First-principles data

Crystal  Symmetry  Case  Method  Remark  Defect formation energy at the valence band maximum (q = 0) [eV]
Ba2OTe  P4/nmm  Te on O's site, in the growth that favours it most  r2SCAN+rVV10 with HSE06 band edges  further charges may be stable  3.58